Calculated properties

* YAgThTe4 (space group P31m): r²SCAN+D4 density 6.31 g/cm³
* tantalum carbide (Ta$_{8}$C$_{7}$) (space group Fm$\bar{3}$m, no. 225): r2SCAN meta-GGA density 14.53 g/cm³, cohesive energy 8.43 eV/atom, states at Fermi level 0.339 per eV per atom
* TaGa$_{4}$Zn$_{8}$Sb$_{3}$N$_{16}$ (space group P1, no. 1): r2SCAN meta-GGA density 6.56 g/cm³, cohesive energy 3.88 eV/atom
* HgBe3Te4 (space group I-42m): r2SCAN meta-GGA density 6.04 g/cm³, energy above competing phases 35 meV/atom, cohesive energy 2.98 eV/atom
* Sr$_{2}$GeO$_{4}$ (space group Fd$\bar{3}$m, no. 227): r2SCAN meta-GGA density 4.97 g/cm³, energy above competing phases 262 meV/atom, cohesive energy 5.17 eV/atom
* Zr$_{4}$Y$_{2}$C$_{3}$N$_{3}$ (space group P3m1, no. 156): r2SCAN meta-GGA density 6.41 g/cm³, energy above competing phases 55 meV/atom, cohesive energy 7.14 eV/atom, states at Fermi level 0.15 per eV per atom
* hafnium tantalum niobium carbide (Hf$_{2}$TaNbC$_{4}$) (space group I$\bar{4}$m2, no. 119): r2SCAN meta-GGA density 11.98 g/cm³, energy above competing phases 10 meV/atom, cohesive energy 8.09 eV/atom, states at Fermi level 0.26 per eV per atom
* α-VO(SO4) (space group P4/n): r²SCAN+U+rVV10 density 3.61 g/cm³, energy above competing phases 12 meV/atom [lab value: density 3.36 g/cm³ (α, powder, X-ray density)]